DFT results

- ScLaBiAlO6 (R3): DFT (LDA) conduction-band effective mass 0.48 mₑ
- GeSi₁₃ (R3m): PET-OMat-S (machine-learned potential) lowest zone-center optical phonon frequency (negative if imaginary) 58.28 cm-1
- Rb6GaAlO6 (Cm): DFT (LDA) volume 18 Å³ per atom
- SnMoO5 (Pm): RPBE calculated min. direct gap 1.149 eV